First-principles data

- clean Ru(0001), W atom (bonded to 5 Cl, and to 3 Ru of the surface) of intact adsorbed WCl5, surface concentration Γ = 0.99 nm⁻²: r²SCAN+rVV10 (remark: at best metastable, as a reacted form is lower) minimum W–Cl bond length 2.34 Å, longest W-Cl bond distance 2.56 Å, smallest r(W–Ru) to a substrate atom 2.47 Å, largest W(adsorbate)–Ru(surface) bond distance 2.86 Å, height along the surface normal, measured from the adsorbate-free slab's topmost heavy atom 2.2 Å
- bare Pnma-NiSi(010) (shortest cell edge along b), W atom (in Cl4W; bonded to 4 Cl, and to Si and 2 Ni of the surface) of reacted WCl6 (split into Cl4W (on Ni and Si) and 2 × Cl (on Si)), surface concentration Γ = 0.89 nm⁻²: r²SCAN+rVV10 (remark: the thin slab distorts; the surface is metastable, as it has a lower form; other products may be lower) minimum W–Cl bond length 2.26 Å, longest W-Cl bond distance 2.41 Å, W–Si(surf) bond length 2.42 Å, smallest r(W–Ni) to a substrate atom 2.63 Å, largest W(adsorbate)–Ni(surface) bond distance 2.72 Å, height along the surface normal, measured from the adsorbate-free slab's topmost heavy atom 2.2 Å
- (2×2)-O_fcc/Ir(111) at θ_O = 0.25, W atom (bonded to 5 Cl, and to O of the surface) of intact adsorbed WCl5, surface concentration Γ = 0.98 nm⁻²: r²SCAN+rVV10 (remark: a bond of the surface opens) minimum W–Cl bond length 2.25 Å, longest W-Cl bond distance 2.52 Å, W–O(surf) bond length 1.76 Å, height along the surface normal, measured from the adsorbate-free slab's topmost heavy atom 2.3 Å
- clean Mo(110), W atom (in Cl4W; bonded to 4 Cl, and to 3 Mo of the surface) of the adsorbed product of the step WCl5 → WCl4* + Cl*, surface concentration Γ = 0.89 nm⁻²: r²SCAN+rVV10 (remark: the product may have lower forms) minimum W–Cl bond length 2.39 Å, longest W-Cl bond distance 2.57 Å, smallest r(W–Mo) to a substrate atom 2.46 Å, largest W(adsorbate)–Mo(surface) bond distance 3.16 Å, height along the surface normal, measured from the adsorbate-free slab's topmost heavy atom 2.1 Å